Simulation summary

r2SCAN run on additional cobalt atom in the amorphous Na₂Si₂O₅ matrix, charge +2 e, most stable site in each amorphous cell, cell-averaged (remark: this method missed its lab check; a learned potential made the glass) finished: separation of the cobalt atom from its closest neighbor = 1.89 Å